Calculated properties

With hybrid DFT (HSE06), we obtain for N_O near the Al$_{2}$O$_{3}$/Al$_{0.25}$Ga$_{0.75}$N(0001) interface (interface 2, Al$_{0.25}$Ga$_{0.75}$N (000-1) (N face)/amorphous Al$_{2}$O$_{3}$, d = 2.9 Å into the Al$_{2}$O$_{3}$, site bonded to 3 Al atoms) (remark: one site in one model; not converged with the cell's size; its depth differs with its charge; this method missed its lab check) an ε(+2/0) − E$_{VBM}$, Al$_{0.25}$Ga$_{0.75}$N of 1.04 eV, an energy from the +2/0 defect transition level up to the Al$_{0.25}$Ga$_{0.75}$N CBM of 2.67 eV, a (+2/0) charge transition level above the VBM of amorphous Al$_{2}$O$_{3}$ of 1.84 eV and a (+2/0) charge transition level below the CBM of amorphous Al$_{2}$O$_{3}$ of 3.60 eV. With DFT (r2SCAN), we obtain for an Al vacancy near the SiO$_{2}$/Al$_{0.25}$Ga$_{0.75}$N interface, polar faces of Al$_{0.25}$Ga$_{0.75}$N (depth 5.9 Å into Al$_{0.25}$Ga$_{0.75}$N from interface 1 (metal-face Al$_{0.25}$Ga$_{0.75}$N(0001)/SiO$_{2}$ interface), bonded to 4 N) (remark: one site in one model; a metastable level in HSE06; the defect moves or rebonds away from this site; not converged with the cell's size; a broken-symmetry spin state; the same calculation in HSE06 missed its lab check) an ε(+2/+1) − E$_{VBM}$, Al$_{0.25}$Ga$_{0.75}$N of 0.16 eV. Calculations on the nitrogen-vacancy–hydrogen complex near the interface of Si$_{3}$N$_{4}$-capped polar Al$_{0.25}$Ga$_{0.75}$N (d = 1.2 Å into a-Si$_{3}$N$_{4}$ from the metal-polar (0001) Al$_{0.25}$Ga$_{0.75}$N interface (#1)) with hybrid DFT (HSE06) (remark: one site in one model; a metastable level; the passivant doesn't stay bonded at the defect; its depth differs with its charge; this method missed its lab check) yield an ε(+2/+1) − E$_{VBM}$, Al$_{0.25}$Ga$_{0.75}$N of 2.49 eV.